Calculated properties

With r²SCAN ΔSCF, we obtain for Ag on Ga's site in InGaZnO4 (P2/m) (Ga and Zn ordered in rows, charge -2, atom: Zn with 5 O at 1.98 to 2.06 Å, 3.1 Å from the defect) (remark: such values missed their lab check, which had only other elements) a Zn 2p core-level shift relative to the perfect crystal of -1.00 eV, a Zn 2p initial-state CLS vs. defect-free bulk of -0.99 eV and a core-hole screening component of the zinc 2p XPS chemical shift vs. the defect-free crystal of -0.01 eV.

Calculations on gaseous Ir(Me-amd)2 (name: bis(N,N'-dimethylacetamidinato)iridium) with binary-encounter-Bethe (BEB) theory on Hartree-Fock orbitals with an ωB97M-V threshold (remark: not checked against measurements; Hartree-Fock's electronic state may differ from DFT's) yield a total electron ionization cross section at 8 eV of 0.618 Å², a total electron ionization cross section at 10 eV of 1.99 Å², a total electron ionization cross section at 12 eV of 3.70 Å², a total electron ionization cross section at 15 eV of 6.84 Å², a total electron ionization cross section at 20 eV of 14.0 Å² and a total electron ionization cross section at 30 eV of 24.8 Å².

Calculations on CH2NH(ads) → CH2N(ads) + H(ads) on the Co(0001) surface with optB88-vdW//rev-vdW-DF2 (remark: not checked against measurements) yield an energy of reaction with all species adsorbed separately of -0.48 eV.

Calculations on the gas-phase ion-pair formation e⁻ + Zn(MeCp) → Zn⁺ + MeCp⁻ + e⁻ with B2GP-PLYP-D3(BJ)//ωB97X-D3(BJ) (remark: not checked against measurements) yield a minimum energy thermochemically required for the reaction at 0 K of 8.25 eV.

With r²SCAN, we obtain for a complex of a N vacancy and the H interstitial (V_N–H_i) in 2H-AlN (charge 0, atom: Al with 1 H at 1.64 Å and 3 N at 1.89 to 1.91 Å, 1.6 Å from the defect) a ground-state q_Bader(Al) of 2.31 e and a Δq_Bader(Al) relative to the pristine bulk of -0.09 e.

Calculations on an In atom (bonded to 5 O; 2.58 Å from the defect) at interstitial H (charge +1; as a hydroxyl; nearest metals Ga at 2.4 Å, In at 2.6 Å, Zn at 2.6 Å, Ga at 2.8 Å and In at 3.1 Å) in amorphous oxide with a metal composition of In:Ga:Zn = 3:2:1 with HSE06 on r²SCAN geometries (remark: such values missed their lab check, which had only other elements; a learned potential made the glass; the sign means little, as η is near 1) yield a ¹¹⁵In NMR quadrupolar coupling parameter C_Q of -155 MHz.

Calculations on the reaction Ru(dmbd)(CO)3 → Ru(dmbd)(CO)2* + CO* (dissociative adsorption; dmbd = 2,3-dimethylbutadiene) on Pt(111) clean surface (A = 1.07 nm² per surface cell) with r²SCAN+rVV10 (remark: this method missed its lab check on barriers; its electronic state is in doubt) yield an activation energy from the adsorbed state of 0.09 eV, a transition state energy with respect to the isolated reactants of -3.00 eV and a barrier for the reverse reaction of 0.74 eV.

Calculations on the reaction O-H* + Ru(tmm)(CO)3 → O-Ru(CO)3(tmm·H)* (Ru(tmm)(CO)3 = tricarbonyl(trimethylenemethane)ruthenium) at a full inhibitor layer of butanoic acid (bound by nPrCOOH + OH* → C4H7O2* + H2O; 3.4 per nm²), less one molecule per cell, on amorphous SiO2 with 4.1 OH per 100 Å² of surface (A = 1.45 nm² per cell) with rev-vdW-DF2//r²SCAN+rVV10 (remark: not checked against measurements; one patch of a glass that a learned potential made; the slab has a lower form) yield a ΔE_rxn (separated reactants → adsorbed products) of -0.55 eV.

Calculations on a single gas-phase pair of neutral H and Rh atoms (zero of energy at infinitely separated atoms, lowest electronic state obtained) with scalar-relativistic PBE0 (remark: not checked against measurements) yield a V(r = 0.6 Å) of 56.70 eV, a V(r = 0.7 Å) of 30.77 eV, a V(r = 0.8 Å) of 16.50 eV, a V(r = 0.9 Å) of 8.285 eV, a V(r = 1 Å) of 3.415 eV and a V(r = 1.1 Å) of 0.499 eV.

With r²SCAN+rVV10, we obtain for single Ru atom on unsupported 1H-phase WSe2 monolayer with one substitutional O at an upper-face Se site (remark: not checked against measurements; a trap on the path costs more to leave; assumes that the spin changes freely) an out-of-plane diffusion barrier across the sheet from the top side, from the landing site of 1.38 eV and an out-of-plane diffusion barrier across the sheet from the bottom side, from the landing site of 1.52 eV.

With r²SCAN+rVV10, we obtain for WF6 adsorbed at the bare (111) facet of Cu2O (0.81 intact molecules per nm²) a shortest bond from adsorbate W to surface O of 1.92 angstrom, a shortest bond from adsorbate F to surface Cu of 1.88 angstrom and a largest W-F bond length change, adsorbed minus free molecule of 0.268 angstrom.

With transition-state theory on r²SCAN+rVV10 (no better than guessing on published processes), we obtain for the initial uptake of tricarbonyl(trimethylenemethane)ruthenium after the inhibitor aniline (100 Pa; a full layer wherever it stays) on bare Ru(0001) versus β-Si3N4(0001) with 6.0 OH and 6.0 NH per nm² (precursor at 10 Pa) (remark: this method missed its lab check on sticking probabilities; first steps on ideal surfaces, not a film's selectivity; the slab has a lower form; this approach missed its lab check on selectivity; uptake on Ru(0001) may be too high; uptake on hydroxylated Si3N4 may be too low) a log₁₀(r(Ru(0001))/r(hydroxylated Si3N4)), T = 150 °C of 14.7 and a log₁₀(r(Ru(0001))/r(hydroxylated Si3N4)), T = 250 °C of 13.7.

With PBE0-D3(BJ)//ωB97X-D3(BJ), we obtain for e + TiCl(NH2)3 → Cl + Ti(NH2)3+ + 2e (dissociative ionization, gas phase) (remark: not checked against measurements) a minimum energy thermochemically required for the reaction at 0 K of 10.83 eV.

With RPBE + harmonic transition-state theory on rescaled r²SCAN geometries and vibrations, we obtain for F migration by the interstitial mechanism in Mo3Si (Pm-3n) (remark: not checked against measurements; most of the impurity would be trapped at vacancies, so a measured diffusivity would be lower) a log₁₀[D(100 °C)/(m² s⁻¹)] of -10.4, a log₁₀[D(400 °C)/(m² s⁻¹)] of -8.9, a log₁₀[D(800 °C)/(m² s⁻¹)] of -8.2, a diffusion activation energy Q (from the slope of the Arrhenius plot at 400 °C) of 0.25 eV and a base-10 logarithm of the Arrhenius prefactor for diffusion in m²/s at 400 °C of -7.0.

With r²SCAN, we obtain for a Ga atom (bonded to 4 O; to 5 O without the defect; 3.90 Å from the defect) at interstitial H (charge -1; as H on metal; nearest metals Ga at 1.7 Å, In at 2.3 Å, Ga at 2.5 Å, In at 2.8 Å and In at 3.1 Å) in amorphous InGaO_x (In/Ga = 1/5) (remark: not checked against measurements; a learned potential made the glass; usually not the lowest form at this charge; without the cell's charged background, about 0.2 eV higher per unit of positive charge; with the core hole its sign may differ) an initial-state gallium 1s core-electron binding energy minus its mean value in the film without defects of 0.03 eV and a Ga 1s binding energy shift without final-state effects, relative to the same atom in the absence of the defect of -0.09 eV.

With r²SCAN+rVV10//rev-vdW-DF2, we obtain for the step in which adsorbed MoHOF3 and adsorbed H react to give adsorbed MoOF3 and adsorbed H2 on Mo(110) (remark: the same calculation in rev-vdW-DF2 missed its lab check; only an estimate, as no saddle converged) an activation barrier with respect to the separately adsorbed reactants of 0.94 eV.